Formula, Symmetry, Case, Functional, Remark, Surface energy per unit area [J/m2]
trigonal Zr5NiBa24O36(11-20) slab, #147, treated as non-magnetic, r²SCAN, -, 0.68
tetragonal HgLi2SiSe4(1 0 1) slab, #121, -, r2SCAN+rVV10, perhaps lowered by a distortion, 0.59
hexagonal Mo3InTe3(21-30) slab, #176, -, r2SCAN+rVV10, -, 0.32
orthorhombic ReGe2(1 0 0) slab, #62, -, r²SCAN, -, 0.91